Computed values

- InGaSe₃, sheet: PBE unit cell dimension a 3.983 Å, thickness t measured between outermost atomic centres 6.544 Å
- rhombohedral GaAl₄PSb₄ (space group R3m): PBEsol unit cell dimension a 4.258 Å, c 52.15 Å
- orthorhombic Ir₇Pt (space group Cmmm), Pt-site Co, 1 in 4: r2SCAN unit cell dimension a 5.449 Å, length of lattice vector b 7.708 Å, c 5.449 Å, average of the 12 shortest interatomic distances from the doping site 2.693 Å, relative variation of the volume per atom -0.770 %
- beta-silicon nitride, Si-site In, 1 in 12: PBEsol unit cell dimension a 7.744 Å, c 2.958 Å, average of the 4 shortest interatomic distances from the doping site 2.020 Å, relative variation of the volume per atom 4.802 %
- tetragonal MnFeAl₂Sn₂ (space group P4̄m2): PBEsol unit cell dimension a 4.077 Å, c 5.983 Å, density 6.716 g/cc, average distance from each atom to its closest neighbor 2.573 Å, minimum nearest-neighbour distance 2.516 Å
- triclinic AuSn₂Sb₂ (space group P1̄): PBEsol unit cell dimension a 6.421 Å, length of lattice vector b 6.624 Å, c 6.805 Å
- trigonal Sc₂InN₃ (space group P3̄m1), N-site Si (next to 3 In and 3 Sc), 1 in 12: PBE unit cell dimension a 3.306 Å, c 8.139 Å, average of the 6 shortest interatomic distances from the doping site 2.502 Å, relative variation of the volume per atom 6.674 %
- C14 ZrAl2 (space group P63/mmc): r2SCAN unit cell dimension a 5.275 Å, c 8.738 Å [measured: a = 5.282, c = 8.748 Å (Zn2Mg type)]
- rhombohedral GeSb₂S₄ (space group R3m), Sb-site Mg (site 1 of 2), 1 in 8: rev-vdW-DF2 unit cell dimension a 3.824 Å, c 37.73 Å, average of the 6 shortest interatomic distances from the doping site 2.656 Å, relative variation of the volume per atom -1.950 %
- MgMn2O4 (space group I41/a), N substituting for O, 12.5% N: r2SCAN (remark: not the ground state; doubtful: the cell's symmetry or starting geometry may have kept it from a lower structure) unit cell dimension a 5.961 Å, c 8.359 Å, average of the 3 shortest interatomic distances from the doping site 1.924 Å, relative variation of the volume per atom -1.619 %
- sulvanite Cu3NbSe4 (space group P-43m), As substituting for Se, 1 in 16: PBE unit cell dimension a 5.733 Å, average of the 4 shortest interatomic distances from the doping site 2.453 Å, relative variation of the volume per atom 0.051 %
- trigonal HfSiC₂ (space group P3m1): PBEsol unit cell dimension a 3.301 Å, c 16.49 Å
- rhombohedral ScAlO₃ (scandium aluminate) (space group R3c), Al-site Cd, 1 in 8: LDA unit cell dimension a 5.081 Å, c 13.32 Å, average of the 6 shortest interatomic distances from the doping site 2.167 Å, relative variation of the volume per atom 4.520 %
- orthorhombic Al₄CO₄ (aluminum tetraoxycarbide) (space group Cmc2₁), O-site F (site 3 of 3), 1 in 16: PBEsol unit cell dimension a 5.804 Å, length of lattice vector b 8.526 Å, c 9.178 Å, average of the 3 shortest interatomic distances from the doping site 2.014 Å, relative variation of the volume per atom 1.056 %
- tetragonal Ta₂W₂Mo (space group I4mm): PBE unit cell dimension a 3.219 Å, c 16.16 Å, density 16.37 g/cc, average distance from each atom to its closest neighbor 2.768 Å, minimum nearest-neighbour distance 2.735 Å
- tetragonal GeSc₂Se₄ (space group I4̄m2): PBE unit cell dimension a 5.519 Å, c 10.96 Å, density 4.759 g/cc, average distance from each atom to its closest neighbor 2.692 Å, mean interatomic distance between selenium and its 4 nearest neighbouring atoms 2.747 Å